| Compound | Space group | Case | Functional | Calculated band-gap energy [eV] |
|---|---|---|---|---|
| La<sub>2</sub>Y<sub>2</sub>O<sub>4</sub>TeSe | Amm2 | -2% biaxial strain in the (001) plane | GAM | 1.74 |
| Li<sub>2</sub>HgBr<sub>4</sub> | I-42m | at 0.5 GPa | M06 | 4.25 |
| NaCd<sub>2</sub>GaO<sub>4</sub> | I-42m | on the lattice of AgCd2GaO4 | HSE06 | 2.45 |
| YPtAu2 | P4/mmm | - | PBEsol | 0.00 |